Calculated properties

| formula | space group | functional | unscreened plasma energy of free electrons [eV] | least unscreened plasma energy over polarisations [eV] | lowest plasmon [eV] | plasmonic quality −ε1/ε2 at 633 nm | sunlight absorbed by an opaque piece [%] | daylight through a 10 nm film [%] |
|---|---|---|---|---|---|---|---|---|
| monoclinic Ca<sub>8</sub>Pt<sub>2</sub>Ga | C2/m, monoclinic | r²SCAN | 2.46 | 2.28 | 10.18 | 0.71 | 40 | 42 |